First-principles data

Crystal  Symmetry  Theory  Mean atomic volume [Å^3/atom]
BaLi₂Se₂  I4/mmm, tetragonal  r²SCAN  23.1